First-principles data

optB88-vdW//r²SCAN+rVV10 predicts that the reaction HfCp(NMe2)3 → C11H22HfN3* + H* (by C-H scission; HfCp(NMe2)3 = (cyclopentadienyl)tris(dimethylamido)hafnium) at a full inhibitor layer of benzotriazole (bound by benzotriazole → C6H5N3*; 2.0 per nm²) on bare W(110) slab (slab cell with a surface area of 1.48 nm²) (remark: not checked against measurements; an unconfirmed saddle) has a transition-state energy (relative to the separated reactants) of -0.12 eV, an activation barrier (from the adsorbed state) of 1.22 eV and a shift of the transition-state energy by the inhibitor (inhibited less uninhibited surface, each at its best site) of 2.40 eV.
ωB97M-V//r²SCAN+rVV10 predicts that the reaction O-[C4H12NSi]* + HfCp2Me2 → O-Hf(C5H5)2Me* + [C4H12NSi]Me (HfCp2Me2 = bis(cyclopentadienyl)dimethylhafnium) at a full inhibitor layer of bis(dimethylamino)dimethylsilane (bound by SiMe2(NMe2)2 + H* → SiC4H12N* + C2H7N; 1.7 per nm²), less one molecule per cell, on a-HfO2 (6.7 OH/nm²) (slab cell with a surface area of 1.19 nm²) (remark: not checked against measurements; an unconfirmed saddle; one patch of a glass that a learned potential made; other bonds change too) has a transition-state energy (relative to the separated reactants) of 1.47 eV and an activation barrier (from the adsorbed state) of 2.77 eV.
rev-vdW-DF2//r²SCAN+rVV10 gives the reaction RuO4 → RuO3* + O* at a full inhibitor layer of butylamine (bound by BuNH2 → C4H10N* + ½ H2; 2.5 per nm²) on bare Ru(0001) slab (slab cell with a surface area of 1.57 nm²) (remark: not checked against measurements; from a constrained structure, not a true saddle; its electronic state is in doubt) a transition-state energy (relative to the separated reactants) of -4.01 eV, an activation barrier (from the adsorbed state) of 0.53 eV and a shift of the transition-state energy by the inhibitor (inhibited less uninhibited surface, each at its best site) of 0.52 eV.
optB88-vdW//r²SCAN+rVV10 predicts that the reaction [C6H5N]H* + AlMe3 → [C6H5N]AlMe2* + CH4 (AlMe3 = trimethylaluminium) at a full inhibitor layer of aniline (bound by aniline + OH* → C6H6N* + H2O; 4.5 per nm²) on a-Al2O3 (7.2 OH/nm²) (slab cell with a surface area of 1.11 nm²) (remark: not checked against measurements; one patch of a glass that a learned potential made; the slab has a lower form) has a transition-state energy (relative to the separated reactants) of 1.61 eV, an activation barrier (from the adsorbed state) of 2.15 eV, a reaction energy (from the separated reactants to the adsorbed products) of 0.45 eV and a reaction energy (from the separated reactants to the separated products) of -0.01 eV.